Calculated properties

[r2SCAN ΔSCF on r2SCAN+rVV10 geometries] amorphous Al2O3 surface at a coverage of 7.2 F atoms per nm², O atom (bonded to H and O, and to Al of the surface) of intact adsorbed H2O2, adsorbate coverage of 0.90 per nm² (remark: not checked against measurements; one small patch, and a learned potential made the glass; the surface is metastable, as it has a lower form; a bond of the surface opens): initial-state O 1s binding-energy shift referenced to O with H and O neighbors in gas-phase H2O2 = 2.79 eV
[r2SCAN ΔSCF] a-Ga-Zn-O (cation ratio Ga:Zn = 5:1), Ga atom (with a share of the trapped electrons; neighbours O at 1.90, 1.91, 1.97 and 2.34 Å; nearest metal Ga at 2.65 Å; 1.53 Å from the defect) at an O vacancy (charge 0; the missing O was bonded to 3 Ga; nearest metals Ga at 1.5 Å, Ga at 1.6 Å, Ga at 2.2 Å, Ga at 3.1 Å and Zn at 3.5 Å) (remark: not checked against measurements; a learned potential made the glass): Ga 2p chemical shift in binding energy, referenced to the average of all Ga sites in the defect-free film = -0.30 eV
[r2SCAN+rVV10] hydrogenated amorphous silicon carbide (SiC:H) with 42% H (modelled as Si40C44H60), reaction Si-Si + H2S → Si-SH + H-Si of one molecule with one Si-Si bond, at one 2.4 Å bond picked for a low transition state, with the attacked Si bonded to 3 C and 1 Si, and the leaving Si to 3 C and 1 Si at angles of 96°, 101° and 118° to the bond (remark: this method missed its lab check on reaction energies; the glass is a bond-switching model; other bonds change too): ΔE_rxn (vs. free molecule + empty glass, negative = favourable) = 0.23 eV
[RPBE//rev-vdW-DF2] SiH2Cl2* → SiH2Cl* + Cl* step on Si-terminated CoSi2(111) at an N,N'-diisopropylacetamidinate (iPr-amd) precoverage of 1.3 nm⁻², 1.49 nm² cell, iPr-amd: N,N'-diisopropylacetamidinate (remark: the reactant is unbound in this method, so this means little): activation energy from the adsorbed reactant = 1.94 eV
[GGA-PBEsol] α-cristobalite SiO2(101) surface with 4.9 NH2/nm², band of the symmetric N-H stretch of NH2 bonded to Si (2 modes per cell) at the reacting site after the step N-H* + HfCl4 → N-HfCl3* + HCl, in-plane cell area of 1.6 nm² (remark: not checked against measurements; one of several forms of this termination; the product may have lower forms): per-cell infrared absorption intensity for light polarized normal to the surface = 10 km/mol
[DD-r2SCAN] anatase TiO2 (space group I41/amd), Mn on Ti's site, net spin 2 μB at charge +1 and 3 μB at charge 0 (remark: the same atoms are lower as another defect; the spin is unsure; may be a broken-symmetry spin state; the host also self-traps holes; such values missed their lab check): vertical absorption energy for exciting a valence band electron to the defect at charge +1 = 2.28 eV
[RPBE on rescaled r2SCAN geometries] ruthenium (space group P63/mmc), Ti_Ru-B_i pair, separated by 3.31 Å, 3 host atoms adjacent to both, 6 Ru around B, 96-site supercell (remark: not checked against measurements): binding energy (positive for attraction) = 0.119 eV
[r2SCAN+rVV10] polar o-Hf0.5Zr0.5O2 with 12.5% of the cations replaced by Ti, (001) thin film under -2% epitaxial strain, equal biaxial, one Hf14Zr14Ti4O64 SQS supercell, single-domain, Cartesian 1 along the longest lattice vector of the polar cell, 3 along +P with fluorite as the zero of polarization (remark: not checked against measurements): elastic tensor component C44 = 92 GPa, elastic tensor component C55 = 100 GPa, elastic tensor component C66 = 148 GPa
[optB88-vdW//rev-vdW-DF2] NH2NH(a) → NH2(a) + NH(a) on the rhodium (100) surface (remark: not checked against measurements): reaction energy E_rxn, non-interacting separate adsorbates = -1.62 eV
[r2SCAN+rVV10 on r2SCAN geometries] an extra Ir atom in amorphous Si2N2O, charge 0, mean over cells' lowest sites (remark: not checked against measurements; a learned potential made the glass; the guest binds to a flaw of the glass in some cells): incorporation energy with respect to bulk Ir = 2.34 eV, solution energy relative to a free iridium atom = -5.24 eV
[binary-encounter-Bethe (BEB) theory on G0W0 levels//ωB97X-D3(BJ)] gaseous TiCl, name: titanium monochloride (remark: not checked against measurements): total EI cross section (8 eV) = 0.168 Å², total EI cross section (10 eV) = 0.724 Å², total EI cross section (12 eV) = 1.48 Å², total EI cross section (15 eV) = 3.08 Å², total EI cross section (20 eV) = 5.06 Å², total EI cross section (30 eV) = 7.25 Å²
[harmonic transition-state theory on r2SCAN+rVV10//rev-vdW-DF2] reaction Si2Cl6* → 2 SiCl3* on Si-terminated C54-TiSi2(111) precovered with 8.8 Si per nm², in-plane cell area 1.36 nm² (remark: the same calculation in rev-vdW-DF2 missed its lab check on clean surfaces' barriers; DFT didn't follow the whole path): 200 °C forward rate constant, log10(k/s⁻¹) = -0.3, 300 °C forward rate constant, log10(k/s⁻¹) = 2.0, 400 °C forward rate constant, log10(k/s⁻¹) = 3.7, log10 of the reverse reaction rate per site in s⁻¹ at unit coverages and 300 °C = -8.4, log10 of the reaction probability per incident gas molecule at 300 °C = -10.7
[GGA-PBEsol] Zn at the coincidence interface of Cu(111) with C-terminated 3C-SiC(-1-1-1), one solute atom per 0.72 nm², matched at 13:9 surface cells, rotated by 13.9°, SiC strained by -1.4% and -1.4% (remark: not checked against measurements; an idealized interface, with no sites tried inside the SiC): E_seg at the most favorable segregation site, relative to a substitutional site in bulk Cu (negative if bound) = -0.06 eV
[r²SCAN] amorphous Ga-Zn oxide (Ga:Zn = 1:5), O atom (bonded to 4 Zn; 3.04 Å from the defect) at an O vacancy holding two H (charge 0; as two H on metals; the missing O was bonded to 2 Ga and 1 Zn; nearest metals Ga at 1.8 Å, Zn at 2.0 Å, Ga at 2.8 Å, Zn at 3.2 Å and Zn at 3.3 Å) (remark: not checked against measurements; a learned potential made the glass; includes a lasting rearrangement of the glass; with the core hole its sign may differ): initial-state O 1s core-level shift (CLS) from the mean O binding energy in the defect-free film = 0.20 eV, initial-state O 1s core-level binding energy shift relative to the same atom in the defect-free structure = 0.46 eV
[rev-vdW-DF2//r2SCAN+rVV10] amorphous Si2N2O surface with 1.7 NH2/nm², 3.4 OH/nm² and 3.4 NH/nm², etch step (*NH)2(*O)Si(OH) + HCl(g) → (*NH)2(*O)SiCl + H2O(g) (HCl replacing OH), reacting Si: initial d(Si-O) = 1.62, 1.66 Å, d(Si-N) = 1.70, 1.73 Å, 1.62 Å bond broken, 1.18 nm² supercell (remark: not checked against measurements; its edge-sharing tetrahedra may be unusually reactive; one patch of a glass that a learned potential made; one site of one small amorphous model; the surface is metastable, as it has a lower form): relative energy of the separated products (separated reactants = 0) = 0.19 eV, energy of the adsorbed products relative to the separated reactants = -0.22 eV, desorption energy E_des of the volatile product = 0.41 eV
[r²SCAN] V2AlC (space group P63/mmc), Mg migration by the vacancy mechanism, on Al's site, paired with a vacancy of Al (remark: this method missed its lab check): Q at fixed vacancy concentration = 0.96 eV
[DD-RSH-CAM] Bi3SbTe6 (space group R-3m), interstitial K, an ordered alloy: K–Te nearest-neighbour bond length for charge +1 = 3.14 angstrom
[RPBE//r2SCAN+rVV10] β-ZrF4(100) bearing one additional ZrF4 unit, reaction Zr* + 4 F* + 3 HBr(g) → ZrFBr3(g) + 3 HF(g) at the added Zr atom (originally bonded to 6 F), surface area of 1.54 nm² per cell (remark: r2SCAN+rVV10 missed its lab check on which materials etch): net reaction energy per atom removed = 0.50 eV
[r2SCAN+rVV10] N,Cl-codoped tetragonal ZrO2 (P42/nmc) with anion-site fractions of 3.12% N and 3.12% Cl, σ = 0, Zr32O60N2Cl2 supercell (remark: this method missed its lab check; the tetragonal cell is distorted, and is tetragonal only on average): energy above the polar orthorhombic phase (Pca2_1) = 29.0 meV per formula unit
[DFT-LDA] polar Pca2₁ phase of HfO2 with 6.25 cat.% Gd and compensating vacancies on 1.56% of O sites, (111) epitaxial film, +3% biaxial strain, alloy modeled by one Hf30Gd2O63 SQS, polarization reversal of 32 formula units along the lowest path found without constraints (remark: not checked against measurements): ferroelectric switching energy barrier = 20.6 meV per formula unit
[r2SCAN on r2SCAN+rVV10 geometries] aminated m-HfO2(001) with 3.8 bridging NH2/nm² and 3.8 bridging OH/nm², surface Hf atom (bonded to 5 O and N, and to O of the adsorbate; 1.1 Å below the adsorbate-free surface's top heavy atom) beside intact adsorbed hexafluoroacetylacetone (enol), adsorbate coverage of 0.95 per nm² (remark: the surface is metastable, as it has a lower form; at best metastable, as a reacted form is lower; a bond of the surface opens): initial-state Bader charge of Hf (no core hole) = 2.62 e, final-state Bader charge of Hf, including the core-hole charge = 2.75 e
[r2SCAN with a full core hole] amorphous Ga2O3, O atom (neighbours Ga at 1.86 Å (which has 4 O), Ga at 1.92 Å (5 O), Ga at 1.98 Å (6 O)), defect-free, melt-quenched sample 8, broadened by 1 eV, energy scale aligned to the experimental peak of ZnO (remark: not checked against measurements; a learned potential made the glass): cross section at the 1st of 2 maxima in the O K-edge NEXAFS spectrum = 1.26 Mb, σ_abs at O K-edge peak 2 of 2 = 0.91 Mb
[GGA-PBEsol] Si(100)-(2×1), with one H on each dimer atom, band of the Si-H stretch of SiH bonded to three Si (5 modes per cell) at the reacting site before the step Si-H* + Hf(MeCp)2Me(OMe) → Si-Hf(MeCp)2(OMe)* + CH4, 1.2 nm² cell: average bond length for the stretching mode = 1.506 angstrom
[PBE0-D3(BJ) on a saddle from the learned potential OrbMol-v2] the gas-phase oxidative addition NbHCp2 + H2O → NbH2Cp2(OH) (remark: not checked against measurements; DFT didn't confirm this saddle): electronic energy of the transition state with respect to the separated reactants, triplet pathway = 237.2 kJ mol⁻¹
[r²SCAN] Mg occupying an interfacial Si site in the coincidence-matched Si-terminated CoSi2(111)/β-Si3N4(0001) heterostructure, A = 0.49 nm² per solute, coincidence lattice of 4:1 surface meshes, azimuthal rotation 0°, Si3N4 strained by -1.2% and -1.2% (remark: not checked against measurements; an idealized interface, with no sites tried inside the Si3N4; depends on the coverage, as the cell is narrow): solute binding energy at the most stable site relative to a substitutional site in bulk CoSi2, negative if bound = -0.60 eV
[PBEsol on r2SCAN geometries] scandium trialuminide (space group Pm-3m), Y impurity, Δμi ≤ 0 and vacancy E_f ≥ 0 as the only bounds on the rich limits, no limits from other compounds (remark: the same calculation in r2SCAN missed its lab check; this route is in doubt): equilibrium Ea for Al-vacancy-assisted diffusion from the ground-state site, Al-rich = 5.84 eV, Sc-rich equilibrium activation enthalpy of diffusion via V_Al, with its most stable site as the zero of energy = 2.69 eV
[PW6B95-D3(BJ)//ωB97X-D3(BJ)] gas-phase ligand exchange between WOF4 and BCl3 to form WOClF3 and BCl2F (remark: not checked against measurements): heat of reaction ΔH at 298 K = -38.8 kJ mol⁻¹
[r²SCAN] m-zirconia, O_{i}, spin state with total moment 0 μB for defect charge 0 and 1 μB for defect charge -1 (remark: a lower electronic state was found; one charge is never the lowest (negative U); one vibration describes it poorly; from an extrapolated curve; such barriers missed their lab check, and real ones can be far lower): classical e⁻ capture barrier (CCD curve crossing, q_initial = 0) = 0.14 eV, electron capture barrier from Marcus theory (initial charge state 0) = 0.03 eV
[LAK on r2SCAN geometries] amorphous In-Ga-Zn oxide (In:Ga:Zn = 1:4:1), O atom (bonded to 3 Ga; 3.74 Å from the defect) at interstitial H (charge +1; as a hydroxyl; nearest metals Ga at 2.3 Å, Ga at 2.6 Å, In at 2.7 Å, Zn at 3.0 Å and Ga at 3.2 Å) (remark: such values missed their lab check; a learned potential made the glass): electric quadrupole coupling constant C_Q of the O-17 nucleus = 5.36 MHz
[ωB97X-D3(BJ)] reactant complex of the gas-phase reaction HfCp2Cl2 + Si(OSiH3)3 → HfCp2Cl + SiCl(OSiH3)3, doublet; second reactant: a molecular model of an E′ centre, which is a threefold Si with an unpaired electron; surface modeled: silica: relative entropy at 298 K and 1 bar (vs. separated reactants) = -237.6 J/(mol K), length of the extra hafnium-silicon bond connecting the two reaction partners = 3.02 angstrom, Hf-Si Mayer bond order (extra bond between the reactants) = 0.40, Σq_Hirshfeld (atoms of reactant 1) = 0.17 e, total spin population on the atoms of the first reactant = 0.48
[r2SCAN on HSE06 geometries] magnesium oxide (space group Fm-3m), Pd_{Mg}, charge -1, spin 1/2, about D4h symmetry, nucleus: Pd with 6 O at 2.24 to 2.38 Å, part of the defect and with the most spin (remark: transition-metal guests' couplings missed their lab check; the orbital term is left out, and may be large): isotropic hyperfine constant a_iso of palladium-105 = 138 MHz, Pd-105 anisotropic hf coupling b (A_parallel = a_iso + 2b) = 42.5 MHz
[HSE06-D3(BJ)//r2SCAN+rVV10] clean α-MoO3(010), ligand transfer O* + SOBr2 → O-SOBr* + Br*, which hands Br to a top Mo atom (originally bonded to 6 O), surface area of 1.29 nm² per cell (remark: not checked against measurements; the ligand ends on another atom; the slab may be too thin): minimum ΔE_rxn over the sites sampled (separated reactants → product) = 0.61 eV